Computed values

At the r2SCAN+rVV10 level, the band of the bend of OH bonded to Si (mixed with the Si-O stretch of OH bonded to Si; motion of the slab's own bonds; the lower in wavenumber of 2 such; one mode per cell) at the reacting site before the step O-SiMe3* + AlCl3 → O-AlCl2* + SiMe3Cl (earlier: SiMe3(NMe2) binds at O-H and loses NMe2 as HNMe2) on OH-terminated α-cristobalite SiO2(101) with 4.9 single Si-OH groups per nm² (1.6 nm² cell) (remark: such values missed their lab check in r2SCAN+rVV10) shows a harmonic wavenumber of 885 cm-1.

At the HISS level, the silicon-tungsten pair (Si_Hf–W_Hf) in baddeleyite-type HfO2 (net spin 1 μB at charge +3 and 0 μB at charge +2) (remark: the same atoms are lower as another defect; such values missed their lab check) shows a vertical emission energy if radiative (electron capture at charge +3) of 4.39 eV.

According to HSE, the boron-hafnium pair (B_Al–Hf_Al) in wurtzite AlN (P63mc) (in its lowest form at each charge) (remark: the spin is unsure; not checked against measurements) has a lowest principal value of the elastic dipole (positive if it expands the crystal) (charge -1, Fermi level at the valence band top) of -3.8 eV, a middle principal value of the elastic dipole (positive if it expands the crystal) (charge -1, Fermi level at the valence band top) of 8.3 eV and a highest principal value of the elastic dipole (positive if it expands the crystal) (charge -1, Fermi level at the valence band top) of 19.1 eV.

According to r²SCAN, Ta diffusion along the Σ11 (113)[1-10] symmetric tilt grain boundary in fcc Rh (remark: this method missed its lab check) has a segregation energy from its most stable site in bulk Rh (negative if bound) of -0.02 eV.

According to LAK with a full core hole on r2SCAN geometries, an O atom (neighbours Ga at 1.82 Å (which has 5 O), Ga at 1.92 Å (5 O), Ga at 1.98 Å (5 O); 2.2 Å from the defect) at an O vacancy (charge 0; the missing O was bonded to 3 Ga; nearest metals Ga at 1.4 Å, Ga at 1.5 Å, Ga at 2.8 Å, Ga at 3.2 Å and Ga at 3.3 Å) in amorphous Ga2O3 (remark: such values missed their lab check; a learned potential made the glass) has a shift of the onset of the O K-edge absorption (relative to the same atom without the defect) of -0.01 eV and a shift of the centroid of the O K-edge absorption (relative to the same atom without the defect) of -0.59 eV.

According to HSE06 on r2SCAN geometries, a Zn atom (bonded to 4 O; 3.52 Å from the defect) at interstitial H (charge -1; as H on metal; nearest metals Zn at 1.6 Å, In at 1.8 Å, Zn at 2.4 Å, Zn at 2.9 Å and Zn at 3.1 Å) in amorphous In-Zn oxide (In:Zn = 1:2) (remark: such values missed their lab check; a learned potential made the glass; usually not the lowest form at this charge) has a quadrupole coupling C_Q of ⁶⁷Zn of 23.6 MHz.

According to r2SCAN+rVV10, O3 adsorbed on bare α-Al2O3(1-102) (coverage 0.82 per nm², intact) (remark: the gap nearly closes, so it's sensitive to the cell and method) has a deformation energy of the surface of 0.75 eV, a deformation energy of the adsorbate of 0.24 eV, an interaction energy of the deformed adsorbate and surface of -2.37 eV, a nonlocal dispersion term of the adsorption energy of -0.21 eV, a zero-point energy change on adsorption of 0.04 eV and a highest harmonic wavenumber of the adsorbate of 1036 cm-1.

According to PBEsol on HSE06 geometries, Hf on Si's site next to Hf on Si's site in β-Si3N4 (P63/m) (charge -1, spin 1/2, about C1 symmetry, nucleus: N with 2 Si at 1.67 to 1.68 Å and 1 Hf at 2.02 Å, 2.02 Å from the atom with the most spin) has an isotropic ¹⁴N hyperfine coupling a of 7.39 MHz, an axial ¹⁴N hyperfine coupling b (A∥ = a + 2b) of 1.72 MHz, a quadrupole coupling eQVzz/h of ¹⁴N of 1.33 MHz and a net spin on the atom (in its Voronoi cell) of 0.056 electrons.

At the PBEsol on HSE06 geometries level, a substitutional nickel impurity at the zirconium site (Ni_Zr) in m-ZrO2 (charge +1, spin 1/2, about C1 symmetry, nucleus: Ni with 6 O at 1.84 to 2.05 Å, part of the defect, 1.93 Å from the atom with the most spin) (remark: transition-metal guests' couplings missed their lab check; a lower, rearranged state exists; much of the isotropic part may be the PAW potential's error; the orbital term is left out, and may be large) shows an isotropic ⁶¹Ni hyperfine coupling a of 14.1 MHz.

According to HSE, the tin-vacancy pair (Sn_Ge–V_Si) in zinc-blende Si0.5Ge0.5 (an ordered alloy, charge 0, spin 1, about C3v symmetry, nucleus: Si with 4 Ge at 2.39 to 2.41 Å, 2.4 Å from the atom with the most spin, mean of 6 alike) (remark: the ground state is unsure; probably depends on the cell's size; the isotropic part lacks core polarization) has a principal ²⁹Si hyperfine value (smallest in size) of -0.78 MHz, a principal ²⁹Si hyperfine value (middle in size) of -1.40 MHz and a principal ²⁹Si hyperfine value (largest in size) of -8.33 MHz.

At the GGA-PBEsol level, the band of the scissor of BH2 bonded to two Ge (one mode per cell) at the reacting site after the step B2H6(g) → BH3* + BH3(g) (at two bonded surface atoms (bare Ge and bare Ge)) on (110)-oriented silicon with hydrogen surface termination outside the reaction site (1.3 nm² cell) (remark: not checked against measurements; the product may have lower forms; rough, from few k-points) shows an infrared intensity (per cell, summed over both in-plane directions) of 5.2 km/mol.

At the r2SCAN+rVV10//rev-vdW-DF2 level, CH3OH adsorbed on Ru(0001) precovered with 0.6 cymene per nm² (1.59 nm² cell, cymene: p-cymene) (remark: the same calculation in rev-vdW-DF2 missed its lab check on clean surfaces) shows an adsorption energy (negative if bound) of -0.84 eV.